Computed values

At the r2SCAN level, Cu6Pt9Co31Ge2 (P3m1, trigonal) shows a G of 87 GPa and an E of 229 GPa.
According to r2SCAN, a neutral Fe vacancy in Al2Fe3Si4 (Cmcm, orthorhombic) (iron chemical potential at its upper limit) has a defect formation enthalpy ΔHf of 2.3 eV.